Within MACE-MPA-0 (machine-learned potential), a neutral O vacancy (next to 1 Ge and 2 Si) in GeSiO$_4$ (Cmmm, No. 65) (-1.5% biaxial strain in the (001) plane ({001} in the parent tetragonal cell), 24-atom supercell, referenced to the pure elements) is found to have a defect formation energy of 4.84 eV.

InZnSiN$_3$ (Cc, No. 9) was studied in r²SCANh, where its calculated band gap equals 2.72 eV.

Within PBE, a (100)-cut slab of InBi (ca. 12 Å thick) (remark: doubtful) is found to have a density of states within about 0.2 eV of the Fermi level of 0.535 states/eV per atom.

spinel ZnIn$_2$O$_4$ (Fd-3m, No. 227) was studied in LDA, where its calculated widest gap near the Fermi level equals 1.285 eV and its calculated gap between filled and empty levels equals 1.285 eV.